PBEsol on r2SCAN geometries gives amorphous Ru37Ta37N26 with one Ta atom replaced by W (averaged over sites) (remark: not checked against measurements; a learned potential made the glass; some hops differ from the host atom's; only 2 sites gave a value; sites were chosen for an easy hop of the host's atom) a binding energy to a neighboring Ta vacancy (positive = attractive) of -0.07 eV and an activation energy of the vacancy hop relative to that of Ta itself (difference in barriers minus vacancy binding) of 0.13 eV.

DFT-r2SCAN gives lead on the magnesium site (Pb_Mg) in MgO (electrically neutral) a nearest-neighbor Pb–O distance (6 O atoms) of 2.33 Å and a radial force constant k_r between Pb and each of its 6 nearest O neighbours of 5.5 eV/Å².

HSE06//r2SCAN+rVV10 gives HBr-adsorbed rutile TiO2(110) (surface density 7.8 HBr nm⁻², no preadsorbed species) (simulation cell with a 1.15 nm² cross-section parallel to the surface) (remark: sensitive to the slab's thickness) a highest occupied state of the slab's upper half relative to the vacuum level of -8.01 eV and an E_LUMO − E_vac for the upper half of the slab of -5.87 eV.

rev-vdW-DF2//r2SCAN+rVV10 predicts that the reaction Ti(NMe2)4 → Ti(NMe2)3* + NMe2* (Ti(NMe2)4 = tetrakis(dimethylamido)titanium) at a full inhibitor layer of aniline (bound by aniline → C6H6N* + ½ H2; 1.9 per nm²) on clean (0001) facet of Ru (cell footprint 1.57 nm²) (remark: not checked against measurements; from a constrained structure, not a true saddle) has an apparent barrier (transition state vs. separated reactants) of 0.69 eV, a reaction barrier from the adsorbed state of 1.51 eV and an E_TS(inhibited) − E_TS(uninhibited), each at its best site of 3.00 eV.

HSE06 ΔSCF on r2SCAN+rVV10 geometries predicts that a Cl atom (in BCl2; bonded to B; one of 2 alike) of reacted BCl3 (split into BCl2 (on O) and Cl (on Si)) on amorphous SiO2 surface with F at an areal density of 4.1 atoms/nm² (adsorbed at a surface density of 0.69 × 10¹⁴ per cm²) (remark: not checked against measurements; one small patch, and a learned potential made the glass; the surface is metastable, as it has a lower form; other products may be lower) has a chemical shift ΔE_b of the chlorine 2p3/2 binding energy relative to chlorine bonded to boron in BCl3 vapour of -0.57 eV.

rev-vdW-DF2 gives the surface reaction CH2CO_ads → CH2_ads + CO_ads over Mo(321) (remark: not checked against measurements) a ΔE_rxn (species adsorbed separately) of -0.01 eV.

HSE06 on r2SCAN geometries predicts that an O atom (bonded to 1 Ga and 3 Zn; 3.11 Å from the defect) at interstitial H (charge +1; as a hydroxyl; nearest metals Ga at 2.4 Å, In at 2.4 Å, In at 2.7 Å, Zn at 2.8 Å and Zn at 3.0 Å) in amorphous In-Ga-Zn oxide (In:Ga:Zn = 2:1:2) (remark: such values missed their lab check; a learned potential made the glass) has a ¹⁷O quadrupole coupling C_Q (eQV_zz/h) of 1.72 MHz.

HSE06 on r2SCAN geometries gives interstitial H (charge 0; as H on metal; nearest metals Zn at 1.8 Å, Zn at 2.4 Å, Ga at 2.4 Å, In at 2.5 Å and In at 2.9 Å) in a-InGaZnO4 (remark: not checked against measurements; a learned potential made the glass; this form is never the stable one in HSE06) a square root of the second central moment of the full EPR spectrum due to In, Ga and H hyperfine interactions of 21.0 mT, a residual In, Ga and H hyperfine-induced ESR width without the dominant nucleus (SD of the full spectrum about its centre) of 10.8 mT and a participation ratio P of the spin distribution (~170-atom cell, whole cell = 1) of 0.033.

r2SCAN ΔSCF on r2SCAN+rVV10 geometries predicts that an O atom (bonded to H and C, and to Ga of the surface) of intact adsorbed EtOH on bare GaAs(110) (coverage 0.74 per nm²) (remark: its lab check passed, but had no case like this) has an E_B(O 1s) (adsorbate-free surface E_vac = 0, calibrated to one experimental line) of 538.41 eV.

TASK on r2SCAN geometries predicts that heavily doped SiGe (F-43m) with 3.7% substitution of Ge by C ([C] = 8.7×10²⁰ cm⁻³) (atomically ordered alloy, neutral dopants on a regular lattice, r2SCAN cell of the dopant-free crystal, SOC off) (remark: not checked against measurements) has a ΔE_VBM (doped minus undoped, host cores aligned) of -0.014 eV, a spectral weight retained by the valence band edge of 96 %, a VBM weight on C of 1.1 %, a ΔE_C on doping (host-core aligned) of -0.087 eV, a spectral weight retained by the conduction band edge of 76 % and a CBM weight on C of 5.9 %.

HSE06 on r2SCAN geometries gives β-Ga2O3:Sn (C2/m) with [Sn] = 1.6×10²¹ cm⁻³ (4.17% of the Ga sites) (neutral dopant in a periodic supercell, site coordinated by 6 O, undoped r2SCAN lattice parameters, C_s site symmetry, without SOC) (remark: not checked against measurements) an electron–dopant scattering potential (rms matrix element × cell volume) for states 0.67 Å⁻¹ apart and 1.21 eV from the band edge of 94 eV Å³.

ωB97M-V//r2SCAN+rVV10 predicts that the reaction O-SiMe3* + NH3 → O-H* + SiMe3(NH2) (inhibitor's displacement; following O-H* + SiMe3(NMe2) → O-SiMe3* + HNMe2; the grafted Si is bonded to one O of the surface) on hydroxylated α-Al2O3(0001), with 15.3 bridging OH per nm² (1.37 nm² cell) (remark: not checked against measurements) has a pre-reaction adsorption energy, negative when bound of -0.48 eV, an energy of reaction between isolated reactants and isolated products of 0.69 eV, a reaction energy from separated reactants to adsorbed products, before desorption of -0.04 eV and an energy of desorption of the gaseous product of 0.73 eV.

binary-encounter-Bethe (BEB) theory on Hartree-Fock orbitals with an ωB97M-V threshold predicts that gaseous BOCl2 (name: dichlorooxoboron) (remark: not checked against measurements; its ionization threshold is unsure) has a σ_ion (total, electron impact, 15 eV) of 0.546 Å², a σ_ion (total, electron impact, 20 eV) of 2.29 Å², a σ_ion (total, electron impact, 30 eV) of 5.10 Å², a σ_ion (total, electron impact, 50 eV) of 7.61 Å², a σ_ion (total, electron impact, 70 eV) of 8.26 Å² and a σ_ion (total, electron impact, 100 eV) of 8.17 Å².

LC-ωPBE-D3(BJ)/SMD//B3LYP-D4 gives Si-O cleavage by aqueous HF/CH3COOH in a Si(OSiH3)F2-OSiH3 cluster representing SiO2 (reactants plus 3 explicit H2O, preformed etchant complex conc. 1 M, associative mechanism) (remark: this method missed its lab check) a G(reactant complex) − G(separated reactants) at 25 °C of 25.6 kJ/mol, a ΔG_TS1 relative to the sum of the isolated reactants (Si–F bond making, T = 25 °C) of 41.0 kJ/mol, a G_rel of the intermediate (adduct, 25 °C, separated reactants as reference) of 15.6 kJ/mol and a ΔG of the product complex vs. separated reactants (25 °C) of 38.7 kJ/mol.

r2SCAN + spin-orbit coupling gives Zr2Ga [I4/mcm] (r2SCAN structure) a ballistic conductance per unit area across the (001) plane of 0.668 ×10¹⁵ S/m², a ballistic conductance per unit area across the (100) plane of 0.519 ×10¹⁵ S/m², a ballistic conductance per unit area across the (110) plane of 0.511 ×10¹⁵ S/m², a ballistic conductance per unit area across the (101) plane of 0.678 ×10¹⁵ S/m² and a ballistic conductance per unit area across the (111) plane of 0.644 ×10¹⁵ S/m².

PBEsol on r2SCAN geometries gives a neutral molybdenum vacancy (V_Mo) in MoN [Pnma, no. 62] (remark: not checked against measurements; the perfect host can distort, which makes this less sure) an E_form vs. elemental bulk Mo of 1.07 eV.

r2SCAN+rVV10//rev-vdW-DF2 gives *AlCl2I → *AlCl2 + *I on the Al/Sc-terminated Al3Sc(111) facet (remark: this method puts whole depositions too far uphill) a ΔE_rxn (species adsorbed separately) of -0.17 eV.

DFT (LDA) gives wurtzite ZnO with Ca on 41.7% of the cation sites (stress-free, one quasi-random Zn28Ca20O48 cell, single domain) (remark: the same calculation in r2SCAN+rVV10 missed its lab check; uncertain, as one strain is very soft) a piezo coefficient d33 of 139.9 pm/V, a piezo coefficient d31 of -53.2 pm/V and a piezo coefficient d15 of -9.0 pm/V.

rev-vdW-DF2 gives the band of the Ge-H stretch of GeH bonded to three Si (one mode per cell) at the reacting site before the step Cl* + H* → HCl(g) (at the two atoms of one dimer (Si-Cl and Ge-H)) on otherwise clean Si(001)-2×1 (2.4 nm² cell) an average bond length for the stretching mode of 1.552 Å.

DFT-r2SCAN predicts that an O atom (bonded to 1 In, 2 Ga and 1 Zn; 3.59 Å from the defect) at an O vacancy holding one H (charge +1; as H on metal; the missing O was bonded to 2 In, 1 Ga and 1 Zn; nearest metals In at 2.1 Å, In at 2.2 Å, Ga at 2.2 Å, Zn at 2.6 Å and Zn at 3.6 Å) in In-Ga-Zn oxide (amorphous, 1:3:2 metal atomic ratio) (remark: such values missed their lab check; a learned potential made the glass) has a ¹⁷O quadrupole coupling C_Q (eQV_zz/h) of 2.57 MHz and a quadrupole asymmetry parameter η of 0.71.

r2SCAN-D4//ωB97X-D3(BJ) gives the gas-phase dissociative electron attachment e⁻ + MgCl(OiPr) → MgCl + OiPr⁻ (remark: not checked against measurements) a thermochemical threshold at 0 K of 2.17 eV.

r2SCAN+rVV10 gives the reaction Ru(dmpd)2 → C14H21Ru* + H* (by C-H scission; Ru(dmpd)2 = bis(2,4-dimethylpentadienyl)ruthenium) on a-MoO3 with 4.1 OH/nm² (Mo native oxide model) (cell footprint 1.46 nm²) (remark: this method missed its lab check on barriers; from a constrained structure, not a true saddle; its electronic state is in doubt; one patch of a glass that a learned potential made) an apparent barrier (transition state vs. separated reactants) of 0.24 eV.

r2SCAN+rVV10 gives the etch step (*N)2(*NH)SiF + NH3(g) → (*N)2SiF(NH2)···*NH2 (NH3 adding across the Si-N back bond (to *NH)) on β-Si3N4(0001) with NH2 and NH coverages of 6.0 and 6.0 nm⁻² (computational cell spanning 1.50 nm² in the surface plane) a bond length d_Si–N in the product for the bond formed in the reaction of 1.79 Å and a bond length d_N–H in the product for the bond formed in the reaction of 1.03 Å.

binary-encounter-Bethe (BEB) theory on Hartree-Fock orbitals with an ωB97M-V threshold predicts that gaseous BeF2 (name: beryllium difluoride) (remark: not checked against measurements; its ionization threshold is unsure) has a σ_ion (total, electron impact, 500 eV) of 2.14 Å² and a σ_ion (total, electron impact, 1000 eV) of 1.37 Å².